- karrooite (MgTi2O5) in Cmcm, (001) surface, 10.1 Å film: WC electron affinity (EA) 4.16 eV